| Crystal | Case | Functional | Remark | Result |
|---|---|---|---|---|
| gaseous CrS3 | name: chromium trisulfide | ωB97X-D3(BJ) | - | Hirshfeld charge on Cr 0.38 e; Hirshfeld charge on each S atom -0.13 e |
| gaseous CrOCl⁻ | quintet, anion of: chlorooxochromium | ωB97X-D3(BJ) | - | Hirshfeld charge on Cr 0.12 e; Hirshfeld charge on O -0.63 e; Hirshfeld charge on Cl -0.49 e; Hirshfeld Nα − Nβ for the Cr atom 3.98; Hirshfeld Nα − Nβ for the O atom -0.06; Hirshfeld Nα − Nβ for the Cl atom 0.08 |
| gaseous CrBr4 | name: chromium tetrabromide | ωB97X-D3(BJ) | - | Hirshfeld charge on Cr 0.41 e; Hirshfeld charge on each Br atom -0.10 e; Hirshfeld Nα − Nβ for the Cr atom 2.01; Hirshfeld spin density on each bromine atom 0.00 |
| gaseous CrOBr2⁺ | doublet, cation of: dibromooxochromium | ωB97X-D3(BJ) | - | Hirshfeld charge on Cr 0.79 e; Hirshfeld charge on O -0.11 e; Hirshfeld charge on each Br atom 0.16 e; Hirshfeld Nα − Nβ for the Cr atom 1.56; Hirshfeld Nα − Nβ for the O atom -0.21; Hirshfeld spin density on each bromine atom -0.18 |
| gaseous Cr(acac)3⁻ | quintet, anion of: tris(acetylacetonato)chromium | ωB97X-D3(BJ) | a ground state's spin is unsure | Hirshfeld charge on Cr 0.48 e; least positive Hirshfeld charge on one acetylacetonato ligand -0.53 e; most positive Hirshfeld charge on one acetylacetonato ligand -0.41 e; Hirshfeld Nα − Nβ for the Cr atom 3.63; lowest Hirshfeld spin population on one acetylacetonato ligand 0.12; highest Hirshfeld spin population on one acetylacetonato ligand 0.13 |
| gaseous Cr(CO)3 | name: tricarbonylchromium | ωB97X-D3(BJ) | a ground state's spin is unsure | Hirshfeld charge on Cr 0.28 e; least positive net Hirshfeld charge on one coordinated CO -0.14 e; highest sum of the C and O Hirshfeld charges within one carbonyl ligand -0.07 e; Hirshfeld Nα − Nβ for the Cr atom 3.55; min. Hirshfeld spin on one CO ligand -0.03; highest CO ligand spin population (Hirshfeld) 0.24 |
| gaseous CrS | name: chromium monosulfide | ωB97X-D3(BJ) | - | Hirshfeld charge on Cr 0.39 e; Hirshfeld charge on S -0.39 e; Hirshfeld Nα − Nβ for the Cr atom 4.60; Hirshfeld Nα − Nβ for the S atom -0.60 |
| gaseous CrO2Cl⁻ | triplet, anion of: chlorodioxochromium | ωB97X-D3(BJ) | - | Hirshfeld charge on Cr 0.48 e; Hirshfeld charge on each O atom -0.52 e; Hirshfeld charge on Cl -0.43 e; Hirshfeld Nα − Nβ for the Cr atom 2.04; Hirshfeld spin density on each oxygen atom -0.05; Hirshfeld Nα − Nβ for the Cl atom 0.06 |
| gaseous CrO2(NH2)2 | name: diamidodioxochromium | ωB97X-D3(BJ) | a structure keeps a stray imaginary mode | Hirshfeld charge on Cr 0.76 e; Hirshfeld charge on each O atom -0.31 e; net Hirshfeld charge per NH₂ group -0.07 e |
| gaseous CrO2H2⁻ | doublet, anion of: dihydridodioxochromium | ωB97X-D3(BJ) | - | Hirshfeld charge on Cr 0.36 e; Hirshfeld charge on each O atom -0.49 e; Hirshfeld charge on each H atom -0.19 e; Hirshfeld Nα − Nβ for the Cr atom 1.08; Hirshfeld spin density on each oxygen atom -0.04; Hirshfeld spin density on each hydrogen atom 0.00 |